{"formula": "non-crystalline silicon oxycarbide containing 9 atom % C but no H (simulation cell Si42C10O64)", "case": "reaction Si-O + H2S → Si-SH + H-O of one molecule with one Si-O bond, at one 1.67 Å bond picked for a low transition state and for a low product, with the attacked Si bonded to 4 O, and the leaving O to 2 Si at an angle of 133° to the bond, in the product", "xc": "r2SCAN+rVV10", "remark": "the glass is a bond-switching model", "distance of the departing oxygen atom from the attacked silicon atom [angstrom]": 2.88, "Si–S distance (attacked atom to the molecule's S) [angstrom]": 2.12, "separation between the incoming molecule's S and the transferred H [angstrom]": 3.21, "distance of the transferred hydrogen atom from the leaving oxygen atom [angstrom]": 0.97}